Simulation summary

r2SCAN gives ZnCa12Sr3 in P4/mmm, no. 123 an absorption of a small sphere in water (400 to 700 nm) of 71 μm²/μm³ and an absorption of a small sphere in water (700 to 1350 nm) of 6.2 μm²/μm³. r2SCAN+rVV10 shifted to the HSE06 gap predicts that HgBr in I4/mmm, no. 139 has an onset of direct absorption at 1 per μm of 3.42 eV, a computed onset above band gap of 0.68 eV, an onset of direct absorption at 10 per μm of 3.46 eV, a direct absorption at 589 nm of 0.00 per μm and an efficiency of an ideal solar cell 0.5 μm thick by direct absorption of 1.2 %. r2SCAN gives GaAuYLi in F-43m, no. 216 an energy above hull of 44 meV/atom, a cohesive energy of 3.66 eV/atom, a density of 8.25 g/cm³ and a formation energy with spin-orbit coupling of -0.695 eV/atom. r2SCAN gives CrPd4PtP in P4/mmm a mean interband ε2 from 800 to 2500 nm of 35. r2SCAN gives YCuAl11 in C2/m a unscreened plasma energy of free electrons of 6.63 eV, a least unscreened plasma energy over polarisations of 5.96 eV, a lowest plasmon of 15.37 eV, a plasmonic quality −ε1/ε2 at 633 nm of 1.1, a sunlight absorbed by an opaque piece of 17 % and a daylight through a 10 nm film of 11 %. r2SCAN predicts that LaZrZn4 in P6/mmm has a field gradient Vzz (La) of -14.4 ×10²¹ V/m², a field gradient's asymmetry (La) of 0.00, a quadrupole coupling size (La) of 71.7 MHz, a highest NQR line (La) of 15.4 MHz, a field gradient Vzz (Zr) of -1.79 ×10²¹ V/m² and a field gradient's asymmetry (Zr) of 0.00. r2SCAN gives GaAg2LaGe in P4/nmm, no. 129 a mean Bader basin volume (La) of 23.1 Å³, a mean Bader basin volume (Ag) of 21.1 Å³, a mean Bader basin volume (Ga) of 18.6 Å³ and a mean Bader basin volume (Ge) of 21.2 Å³. r2SCAN gives IrNi5 in Cm, no. 8 a mean Bader basin volume (Ni) of 10.5 Å³ and a mean Bader basin volume (Ir) of 15.4 Å³. r2SCAN predicts that La2RhAg2 in C2/m has an electrons per atom (filled shells, La 5d) of 2.2, a band centre from the Fermi level (filled shells, La 5d) of -2.01 eV, an electrons per atom (filled shells, La 4f) of 0.2, a band centre from the Fermi level (filled shells, La 4f) of -1.94 eV, an electrons per atom (filled shells, Rh 4d) of 8.4 and a band centre from the Fermi level (filled shells, Rh 4d) of -2.16 eV. r2SCAN+rVV10 gives InBaCs2Br5 in Cmc21, no. 36 an electrons per atom (filled shells, Cs 5p) of 6.0, a band centre from the valence band top (filled shells, Cs 5p) of -8.18 eV, an electrons per atom (filled shells, Ba 5p) of 6.0, a band centre from the valence band top (filled shells, Ba 5p) of -12.62 eV, an electrons per atom (filled shells, In 5s) of 1.9 and a band centre from the valence band top (filled shells, In 5s) of -2.84 eV. HSE06 gives Na2Fe3P3O12 in C2/c, no. 15 a sizes of the largest moments within atomic spheres (Fe) of 3.77 μB. r2SCAN predicts that Ta3Cr3C in Fd-3m has a net magnetic moment of 0.0 μB/atom.